monoclinic Bi$_{4}$SeS$_{3}$Cl$_{4}$ (space group Pm)
functional: PBE+D3(BJ)
remark: doubtful: the cell and its end members may not have kept one structure
BiSCl–BiSeCl mixing energy (Pnma endmembers as reference): 3.731 meV/atom